Calculated properties

r²SCAN predicts that Sc₄Ni₃PtCu₄Sn₄ (space group #215) has a R(589 nm) of 52.40 %, an imaginary part of the refractive index at 589 nm of 3.023, a refractive index at 193 nm of 1.471 and an imaginary part of the refractive index at 193 nm of 2.357.
r2SCAN+D4 gives LiZnCl3 (space group C2/m) an atomic volume of 22.5 A^3/atom.
HSE predicts that the (010) surface of NiAu5Cu6 (space group Cmmm) (17.5 Å film) has a theoretical VBM–CBM gap of 0.00 eV.
GGA-PBEsol predicts that Cs on the Ba site in BaW₂O₆ (space group #12) (1 in 4) has a substitution energy of 4.17 eV.
r²SCAN gives Hf on the Sc site in MgScCrS₄ (space group #74) (1 in 4) (remark: doubtful: the moment doesn't fit the electron count, so bands are partly filled on this k-mesh) a M_tot per cell of 12.86 Bohr magnetons and a largest on-site spin moment of 3.078 Bohr magnetons.
GGA-PBEsol gives the (100) surface of Rh2CoSb (space group I4/mmm) (7.9 Å film) a work function of 4.69 eV.
DFT-LDA predicts that a (112̄0) slab of Cd₃HgTe₄ (space group #156) (6.9 Å film) (remark: doubtful: it includes the strain energy of another functional's geometry) has a surface energy of 0.33 J m⁻².
r²SCAN gives a (001) slab of LaTiO₃ (space group #12) (11.7 Å film) a surface energy of 1.51 J m⁻².
HISS+SOC gives a (101̄0) slab of Ti₂RuAl₃ (space group #194) (4.4 Å film) (remark: doubtful: it includes the strain energy of another functional's geometry) a surface energy of 1.82 J m⁻².
GGA-PBEsol gives a (110) slab of Sr₂SnO₄ (space group #64) (10.4 Å film) a surface energy of 1.22 J m⁻².
MACE-MPA-0 (machine-learned potential) predicts that Ta₄Pt₄SiGe₃ (space group #8) has an E_form of -0.41 eV atom⁻¹.
optB88-vdW gives As on the Te site in 1T-SiTe₂ (1 in 36) (remark: doubtful: it includes the strain energy of another functional's geometry) a substitution energy of 0.49 eV.
r²SCAN gives Mo on the W site (next to 8 W) in TaW₃ (space group #123) (1 in 24) an a of 4.517 angstrom, a lattice parameter c of 3.195 angstrom, a mean dopant–neighbour distance over the 8 closest atoms of 2.765 angstrom and a per-atom volume change ΔV/V0 of -0.043 %.
TM gives a (001) slab of Ti₂Mo (space group #139) (18.9 Å film) a DOS within ~0.2 eV of EF of 1.613 states/eV per atom.
AM05 gives VAu₅ (space group #10) a magnetic moment per atom of 0.47 μ_B/atom.
GGA-PBEsol gives Rh5Cu (space group C2/m) an E_form of 0.07 eV atom⁻¹.
r2SCAN+D3(BJ) predicts that Ge on the C site in MAX-phase Ti₂GaC (1 in 8) has a substitution energy of 4.24 eV.
BLYP predicts that Cd substituting for Sc in Na3ScF6 (space group P21/c) (1 in 4) has a M_tot per cell of 1 Bohr magnetons and a largest on-site spin moment of 0.180 Bohr magnetons.
GGA-PBEsol gives a neutral Zr vacancy (next to 2 C and 4 N) in ZrNbCN (space group Pmm2) (32-atom cell, from the pure elements) a defect formation energy of 4.52 eV.
SCAN gives a (010) slab of NaAlSe₂ (space group #15) (13.2 Å film) an IP of 6.21 eV.
r²SCAN gives Sc₂Zr₂O₇ (space group #12) an atomic volume of 14.7 A^3/atom.
r²SCAN predicts that K₂BaCr₂O₈ (space group #166) has a theoretical max. energy gap near EF of 2.998 eV and a theoretical HOMO-LUMO energy gap ΔEHL of 2.998 eV.
HSE gives HfNbWC₃ (space group #156) a theoretical VBM–CBM gap of 0.00 eV.
DFT-LDA predicts that a (010) slab of Mg₂Cd₃Se₂Te₃ (space group #44) (8.9 Å film) has a theoretical direct band gap of 1.593 eV.